{"compound": "hexagonal barium titanate", "space_group": "P63/mmc, no. 194", "system": "Cu_Ti center (site 1 of 2), site fraction 1/6", "method": "GGA-PBEsol", "net spin moment of the cell [μB]": 1, "largest spin moment on one atom [μB]": 0.526}
{"compound": "Y6ZnGeN8", "space_group": "P-42m", "system": "neutral Y interstitial, 32-atom cell", "method": "GGA-PBEsol", "remark": "doubtful", "net spin moment of the cell [μB]": 1}
{"compound": "Fe2ZrO5", "space_group": "Cmcm, no. 63", "system": "V_Fe (q = 0) center, 48-atom supercell", "method": "r²SCAN", "net spin moment of the cell [μB]": 2, "largest spin moment on one atom [μB]": 4.005}
{"compound": "Cu2MnZrS4", "space_group": "Fmm2, no. 42", "system": "V_Cu (q = 0) center, 32-atom supercell", "method": "GGA-PBEsol", "remark": "doubtful", "net spin moment of the cell [μB]": 0.001, "largest spin moment on one atom [μB]": 3.796}
{"compound": "RbSnCl2I", "space_group": "P-1, no. 2", "system": "Rb_i (q = 0) center, 30-atom supercell", "method": "r²SCAN", "net spin moment of the cell [μB]": 1, "largest spin moment on one atom [μB]": 0.166}
{"compound": "Mg2GaSbN4", "space_group": "Pmn21, no. 31", "system": "Hg_Ga center, site fraction 1/4", "method": "r²SCAN", "net spin moment of the cell [μB]": 1, "largest spin moment on one atom [μB]": 0.457}
{"compound": "M-yttrium tantalate", "system": "C_O center (3-fold site), dopant: C, 3.12%", "method": "r²SCAN", "net spin moment of the cell [μB]": 2, "largest spin moment on one atom [μB]": 1.033}
{"compound": "Ba4Ta2O9", "space_group": "P63/m, no. 176", "system": "Ru_Ta center, site fraction 1/4", "method": "r²SCAN", "net spin moment of the cell [μB]": 3}
{"compound": "SrCaPb", "space_group": "Pnma", "system": "In substituting for Pb, 1 in 8", "method": "DFT-LDA", "remark": "doubtful", "net spin moment of the cell [μB]": 0.001, "largest spin moment on one atom [μB]": 0.000}
{"compound": "ordered InP0.625As0.375", "space_group": "P3m1, no. 156", "system": "V_In (q = 0) center (site 6 of 8), 48-atom supercell", "method": "GGA-PBEsol", "remark": "doubtful: the moment doesn't fit the electron count, so bands are partly filled on this k-mesh", "net spin moment of the cell [μB]": 0.547, "largest spin moment on one atom [μB]": 0.082}
{"compound": "GdBiO3", "space_group": "Cm, no. 8", "system": "V_O (q = 0) center (site 2 of 4), 30-atom supercell", "method": "r²SCAN", "net spin moment of the cell [μB]": 42, "largest spin moment on one atom [μB]": 6.908}
{"compound": "zinc-blende ZnSe", "space_group": "F-43m", "system": "Sn substituting for Se, 1 in 16", "method": "r2SCAN+D3(BJ)", "net spin moment of the cell [μB]": 2, "largest spin moment on one atom [μB]": 0.393}